First-principles data

cubic La₄MgRu [F4̄3m] was studied in r2SCAN, where its plasma frequency anisotropy ωp,mid/ωp,max along the principal axes equals 1, its solar absorption efficiency of a flat surface equals 35 %, its daylight transmittance at a film thickness of 10 nm equals 23 %, its plasmonic FOM (−Re ε/Im ε) at 633 nm equals 0.41, its power reflection coefficient at 633 nm equals 64 % and its difference in reflectivity between polarization directions at a wavelength of 633 nm equals 0 points.
orthorhombic Au₃Sb₃Sc₂ [Imm2] was studied in HSEsol, where its calculated Eg^dir equals 0.84 eV, its density equals 9.05 g/cc and its decomposition energy ΔEd (compound minus competing phases) equals -52 meV per atom.
orthorhombic AsGaGe₂Si₄ [Pmm2] was studied in r2SCAN, where its rigidity modulus equals 59 GPa and its tensile modulus equals 144 GPa.
Within r2SCAN, the (100) face of monoclinic Cd₂O₃Tl₂ [P2₁/c] (remark: perhaps lowered by a distortion) is found to have an E_surf of 0.2 J/m^2.
The (111) surface of Pd2CuSn [P4/mmm] was studied in r2SCAN, where its workfunction equals 4.6 eV.
Within r2SCAN, cubic GeSi₃Sn₄ [P4̄3m] is found to have a formation enthalpy of 0.1 eV atom⁻¹.
Within r2SCAN, the (001) face of orthorhombic RhSn [Pnma] is found to have an E_surf of 1.3 J/m^2.
cubic Fe₄MgZr [F4̄3m] was studied in r2SCAN, where its volume equals 14 A^3/atom.